Crystal; Space group; Case; Functional; Remark; Hole effective mass (harmonic mean over directions) [mₑ]
Cd4GeSiO8; P2/m, monoclinic; ε_biax = +1.6% in the (010) plane; HSE06; doubtful: two programs disagree under PBEsol; 1.677
Na2AgP; Cmcm, orthorhombic; -; PBEsol; -; 0.479
GeSe2 (germanium diselenide); P3_121, trigonal; -; PBEsol; -; 0.624
CS2 (carbon disulfide); P4_2/mnm, tetragonal; at a pressure of 6 GPa; LDA; doubtful; 0.505
CuH; P63mc; -2.4% biaxial strain in the (0001) plane; TPSS; -; 0.506
CdZn3O4; Cm, monoclinic; -; PBEsol; doubtful: the gap is so narrow that the bands may be inverted; 0.208
Ta3NbO10; Cm; +1.6% biaxial strain in the (001) plane, other dimensions held; r2SCAN; doubtful; 2.224
RbIn2TlSe4; P-6m2, hexagonal; -; rMS-RPBEl; -; 0.802